DFT results

Task: estimate the WC result for YGaF6 [Fm-3m].
Answer: effective mass of electrons 0.61 mₑ

Q: What does HISS give for Mg3SnS4 [P4/mmm]?
A: The frequency of the lowest Γ-point optical mode (negative values denote imaginary frequencies) is 71.84 cm-1.

Q: What does GW (G0W0 from HSE06) give for SbBr3 [P-1] (at 2 GPa)?
A: The calculated smallest valence-to-conduction band gap at the same k-point is 3.171 eV.

Q: What does PBEsol give for Cs2HgPo2 [C2/m, #12] (+1.5% uniaxial strain along [001]) (remark: doubtful)?
A: The n_avg (long-wavelength limit, mean over directions) is 2.455.

Q: What does mBEEF give for Pb4GeSn3 [Cmm2, #35] (+3.6% uniaxial strain along [001])?
A: The N(E) within ~0.2 eV of EF is 0.203 states/eV per atom.

Task: estimate the HISS+SOC result for Ti5Zn [P4/mmm, #123].
Answer: N(E) within ~0.2 eV of EF 0.771 states/eV per atom

Task: estimate the SG4 result for LaNi4Ge [Cmmm].
Answer: average volume per atom 14.3 Å³/atom

Task: estimate the PBEsol result for YGaO2S [P4mm, #99].
Answer: directional harmonic mean hole mass ⟨1/mh*⟩⁻¹ 0.693 mₑ

Q: What does BEEF-vdW give for BAl3P2Sb2 [Cm, #8]?
A: The calculated band-gap energy is 0.00 eV.

Task: estimate the LDA result for Ta2TiCo9 [P-3m1, #164] (+3% biaxial strain in the (0001) plane, other dimensions held).
Answer: calculated band-gap energy 0.00 eV

Q: What does rVV10 give for ZnGa2GeO6 [P-3m1, #164]?
A: The frequency of the lowest Γ-point optical mode (negative values denote imaginary frequencies) is 44.46 cm-1.

Q: What does HSE12 give for NaGaAs [C2/m]?
A: The frequency of the lowest Γ-point optical mode (negative values denote imaginary frequencies) is 85.08 cm-1.